Sn(NH3)(H2O)4²⁺ (aq) (roughly square pyramidal, singlet) was studied in ωB97M-V/SMD//B3LYP-D4 with 12 explicit outer waters, where its total intrinsic atomic orbital charge on the outer waters equals 0.40 e.
[WO2(C2H4O2)(OH)(H2O)]- (solvent: water) (octahedral, singlet, ligand bound by 2 alcohol O; ligand, in any protonation state: ethylene glycol) was studied in ωB97M-V/SMD//B3LYP-D4 with 12 explicit outer waters, where its total intrinsic atomic orbital charge on the outer waters equals -0.28 e.
aqueous-phase [Ba(C2H6O7P2)(H2O)7] (tricapped trigonal prismatic, singlet, ligand bound by 2 phosphoryl O, protonated at alcohol O and phosphoryl O ×2; ligand, in any protonation state: 1-hydroxyethane-1,1-diphosphonate) was studied in ωB97M-V/SMD//B3LYP-D4 with 12 explicit outer waters, where its total intrinsic atomic orbital charge on the outer waters equals -0.03 e.
Within ωB97M-V/SMD//B3LYP-D4 with 12 explicit outer waters, [Cu(C6H18N4)]⁺ in aqueous solution (roughly tetrahedral, singlet, ligand bound by 4 amine N; ligand, in any protonation state: triethylenetetramine) is found to have a total intrinsic atomic orbital charge on the outer waters of -0.04 e.
Within ωB97M-V/SMD//B3LYP-D4 with 12 explicit outer waters, Pd(C3H4N2)2(H2O)2²⁺ (aq) (square planar, singlet, ligand bound by 2 ring N, protonated at ring N ×2; ligand, in any protonation state: pyrazole) is found to have a total intrinsic atomic orbital charge on the outer waters of 0.46 e.
aqueous-phase [WO(C6H4O2)(OH)(H2O)2] (octahedral, doublet, ligand bound by 2 phenolic O; ligand, in any protonation state: catecholate) was studied in ωB97M-V/SMD//B3LYP-D4 with 12 explicit outer waters, where its total intrinsic atomic orbital charge on the outer waters equals 0.11 e.
Within ωB97M-V/SMD//B3LYP-D4 with 12 explicit outer waters, aqueous-phase [Ru(C2H3O2)3(H2O)3] (octahedral, doublet, ligand bound by 3 carboxyl O; ligand, in any protonation state: acetate) is found to have a total intrinsic atomic orbital charge on the outer waters of 0.00 e.